Calculated properties

r2SCAN+SOC predicts that InPt2Np2 (P4/mbm) (remark: not the ground state) has a near-Fermi-level density of states (DOS, window half-width ≈ 0.2 eV) of 0.983 states/eV per atom, a largest on-site spin moment of 3.442 μB and a maximum magnitude of the site-projected orbital moment of 1.516 μB.
HSEsol predicts that the Pb8Te(001) surface (I4/mmm) (7.5 Å thick) (remark: doubtful) has a near-Fermi-level density of states (DOS, window half-width ≈ 0.2 eV) of 0.624 states/eV per atom.